First-principles data

| Crystal | Space group | Method | Hole mass (harmonic mean over directions) [m_e] | Energy of mixing from Sr3CaS4 and Ba3CaS4 in the Cmmm structure [meV/atom] |
|---|---|---|---|---|
| BaCaS4Sr2 | Cmmm, #65 | vdW-DF-C09 | 0.495 | -3.361 |